DFT results

Mn₃CoNi₄ intermetallic (P4/mmm), -1.5% biaxial strain in the (001) plane
functional: TASK
magnetic moment: 1.9 μB/atom

TiCo₈ intermetallic (I4/mmm)
functional: r2SCAN
remark: doubtful
magnetic moment: 1.4 μB/atom

platinum copper fluoride PtCuF₄ (Immm)
functional: PBEsol
magnetic moment: 0.1 μB/atom

Fe₄Ni₃Pt₂ intermetallic (Imm2)
functional: PBEsol
magnetic moment: 1.5 μB/atom